amorphous-phase La2Si2O7, reaction La-O + HBr → La-Br + H-O of one molecule with one La-O bond, single 2.41 Å bond chosen for a low TS, attacked La in LaO_7 coordination, leaving O in OSi_1La_2 coordination with angles of 97° and 121° to the bond, in the product
functional: r2SCAN+rVV10
remark: a learned potential made the glass; other bonds change too; the molecule falls apart with no barrier; the attacked bond doesn't fully break
La–O distance (attacked atom to leaving atom): 2.74 Å
distance from the molecule-derived Br to the attacked La site: 3.35 Å
distance between the Br of the molecule and the transferred H: 2.23 Å
r(leaving O···transferred H): 0.99 Å